Computed values

Task: estimate the rVV10 result for Ge2PtSe2Te2 (C2/m).
Answer: bulk modulus 36 GPa

Task: estimate the PET-MAD-S 1.6 (machine-learned potential) result for ordered Ta₀.₈Nb₀.₂W (Cmmm).
Answer: bulk modulus 180 GPa

Q: What does DFT-PBEsol give for Sr3Zn2Sn2 (Immm)?
A: The bulk modulus is 38 GPa.

Task: estimate the DFT-PBEsol result for cobalt digermanide (Fm-3m).
Answer: bulk modulus 143 GPa

Task: estimate the MACE-MPA-0 (machine-learned potential) result for CuSc₆TeSe (P-6).
Answer: bulk modulus 70 GPa

Task: estimate the MACE-MPA-0 (machine-learned potential) result for Co₃Rh (R-3m).
Answer: bulk modulus 207 GPa

Q: What does PET-OMAD-S (machine-learned potential) give for TiSc₄N₅ (I4/mmm)?
A: The bulk modulus is 213 GPa.

Task: estimate the DFT (r2SCAN) result for ordered Ba₀.₅Sr₀.₅Al₂O₄ (P1).
Answer: bulk modulus 86 GPa

Task: estimate the DFT-PBEsol result for AlAg₂La₈ (C2/m).
Answer: bulk modulus 40 GPa

Q: What does DFT-PBEsol give for ordered RbNaCuSb₀.₅P₀.₅ (Pm)?
A: The bulk modulus is 26 GPa.

Q: What does MACE-MPA-0 (machine-learned potential) give for Ti2Ni2GeSi (Pmc21)?
A: The bulk modulus is 160 GPa.

Task: estimate the SevenNet-0 (machine-learned potential) result for Zn₁₁Ca₂Ba (Immm).
Answer: bulk modulus 46 GPa

Q: What does DFT-PBEsol give for Co₆BaAs₄ (I4/mmm)?
A: The bulk modulus is 123 GPa.

Task: estimate the SevenNet-0 (machine-learned potential) result for Ga₂MnMg₆ (P-62m) (remark: not the ground state).
Answer: bulk modulus 41 GPa

Task: estimate the SevenNet-0 (machine-learned potential) result for Mn₅FeGeGa (Amm2).
Answer: bulk modulus 113 GPa

Task: estimate the PET-OMat-S (machine-learned potential) result for YMg₃Ca₂ (P4/mmm).
Answer: bulk modulus 28 GPa